ωB97X-D3(BJ) gives gaseous Mo(CO)4(py)⁺ (doublet, cation of: tetracarbonyl(pyridine)molybdenum) a max Hirshfeld ρ_spin on one CO ligand of 0.11 and a stockholder spin population of the pyridine ligand of 0.04.